Formula; Space group; Theory; Remark; Result
AgCuHgSnTe4; I-4; BEEF-vdW; -; formation energy per atom -0.1 eV per atom
Fe4BaO7; P6_3/m; HSE12; not the ground state; net magnetization 1.7 μB per atom